Simulation summary

| Formula | System | Method | Remark | ¹⁷O NMR quadrupolar coupling parameter C_Q [MHz] |
|---|---|---|---|---|
| InGaZnO4 in a low-density amorphous state at 5.53 g/cm³ | O atom (bonded to 1 In, 1 Ga and 1 Zn; 3.05 Å from the defect) at an O vacancy (charge 0; the missing O was bonded to 1 In, 2 Ga and 1 Zn; nearest metals Zn at 1.5 Å, Ga at 1.7 Å, Ga at 2.3 Å, In at 2.4 Å and Ga at 3.7 Å) | LAK on r2SCAN geometries | such values missed their lab check; a learned potential made the glass | 3.81 |